Computed values

Calculations on Ni2Mn3O8 in Cmce with PBE+U yield a formation energy of -1.59 eV/atom.
With DFT-PBEsol, we obtain for Cs$_2$CuAsCl$_6$ in Fm-3m a formation energy of -1.37 eV/atom.
Calculations on a 2D slab of PbBi$_2$Te$_4$ with DFT-PBEsol yield a formation energy of -0.23 eV/atom.
With DFT (r2SCAN), we obtain for HfTaNb2N4 in P3m1 a formation energy of -1.42 eV/atom.
With MACE-MPA-0+D3(BJ) (machine-learned potential), we obtain for La$_2$GeCl$_2$ in R-3m a formation energy of -1.82 eV/atom.
Calculations on Pb2HfSnO6 in I4/m with MACE-MPA-0 (machine-learned potential) yield a formation energy of -2.14 eV/atom.
Calculations on Mn$_2$BiBr in P3m1 with DFT (r2SCAN) (remark: doubtful: it includes the strain energy of another functional's geometry) yield a formation energy of -0.26 eV/atom.
With r2SCAN+rVV10, we obtain for LaIr$_3$Ge$_2$ in P6/mmm a formation energy of -0.72 eV/atom.